DFT results

Crystal & Space group & Functional & Result \\
\hline
Mg5Tl & No. 8 & DFT (r2SCAN) & density ρ 3.89 g cm⁻³; E_hull (compound itself excluded from the hull) 34 meV atom⁻¹; cohesive energy per atom 1.77 eV atom⁻¹; D(E_F) 0.37 per eV per atom \\
Ca2AlOsO6 & No. 14 & DFT (r2SCAN) & cell volume per atom 10.8 Å^3/atom \\